First-principles data

GGA-PBE run on YSc2Al2N5 (space group R3m) finished: theoretical widest gap near the Fermi level = 0.365 eV, theoretical gap between filled and empty levels = 0.365 eV
GGA-PBEsol run on ordered W0.5Mo0.5O3 (space group P4/n), nitrogen-on-oxygen substitution (N_O) (next to 1 Mo), N doping level: 8.33% finished: net spin moment of the cell = 0.997 μB, largest spin moment on one atom = 0.308 μB
PBE+D3(BJ) run on In2Al2Se3Te3 (space group Pm), sheet, 2 layers (remark: doubtful) finished: work function = 5.20 eV
r²SCAN run on alpha-quartz silicon dioxide (space group P3221), gallium-on-silicon substitution (Ga_Si), site fraction 1/9 finished: net spin moment of the cell = 1 μB, largest spin moment on one atom = 0.193 μB
r²SCAN run on potassium hexafluoroplatinate(IV) (space group P-3), neutral potassium vacancy (V_K), 27-atom supercell finished: net spin moment of the cell = 1 μB, largest spin moment on one atom = 0.175 μB
DFT-LDA run on ZrScAg6 (space group P-6m2) finished: density of states within about 0.4 eV of the Fermi level = 0.750 states/eV per atom
PET-OMat-S (machine-learned potential) run on B1 hafnium monocarbide, neutral hafnium vacancy (V_Hf), 32-atom simulation cell, Hf-rich chemical potentials finished: formation energy = 8.90 eV
GGA-PBE run on O1 P2 Si2 (space group Cmc21) finished: lattice constant a = 10.09 Å, lattice constant b = 6.368 Å, lattice constant c = 5.907 Å, density = 2.348 g/cm³, mean distance to the nearest neighbour = 1.896 Å, shortest distance between two atoms = 1.673 Å
optB88-vdW run on Pt1 Sn1, thin film exposing the (10-10) face, ~7 Å thick finished: density of states within about 0.2 eV of the Fermi level = 0.675 states/eV per atom
RPBE run on strontium hydride, thin film exposing the (111) face, ~10 Å thick, outermost H replaced by Cl finished: ionization energy = 6.47 eV
GGA-PBE run on Cd1 Mg1 O3 Zn1 (space group P3m1), neutral magnesium vacancy (V_Mg), 24-atom supercell finished: net spin moment of the cell = 2 μB, largest spin moment on one atom = 0.393 μB
CHGNet 0.3.0 (machine-learned potential) run on (111)-oriented L12 Pd3Sn surface (space group Pm-3m), 6.9 Å thick film finished: surface energy = 0.65 J/m2
GGA-PBE run on (11-20)-oriented Al1 Nb2 surface (space group P63/mmc), 4.6 Å thick film finished: work function = 4.23 eV
MACE-MPA-0 (machine-learned potential) run on Co3 Si2 (space group P-6m2) finished: volume = 12.0 Å³/atom
GGA-PBEsol run on Li1 Pd1 (space group P-6m2) finished: formation energy = -0.40 eV/atom
RPBE run on potassium phosphide (space group P63/mmc) finished: theoretical smallest direct gap = 0.708 eV
GGA-PBEsol run on Co2 Ni1 Si6 (space group P-3m1) (remark: doubtful: it includes the strain energy of another functional's geometry) finished: formation energy = -0.54 eV/atom
DFT-LDA run on Ge5Si3C2 (space group Cm), (010) surface, 5.5 Å film finished: work function = 4.63 eV
r²SCAN run on ordered GaTe0.5Se0.5, freestanding sheet (remark: doubtful) finished: ionization energy = 5.76 eV
GGA-PBE run on (001)-oriented rock-salt scandium mononitride surface, 4.5 Å thick film finished: ionization energy = 3.30 eV
GGA-PBEsol run on MgBi2O6 (space group P42/mnm), (100) surface, 4.9 Å film finished: theoretical band gap = 0.80 eV; vs observed: bulk MgBi2O6 (trirutile, P42/mnm): band gap 1.61 eV
DFT-LDA run on (11-20)-oriented Au1 In1 Te2 surface (space group P3m1), 6.8 Å thick film finished: ionization energy = 5.11 eV
PBE+D3(BJ) run on Sn4S7Se (space group Pm), neutral S vacancy (site 7 of 7), 24-atom cell finished: mean outward shift of the defect site's first shell of neighbours = 0.016 Å, largest shift of a host atom = 0.685 Å
GGA-PBEsol run on ordered W0.75Mo0.25O3 (space group Amm2), chlorine-on-oxygen substitution (Cl_O) (site 4 of 5), site fraction 1/24 finished: substitution energy = 2.08 eV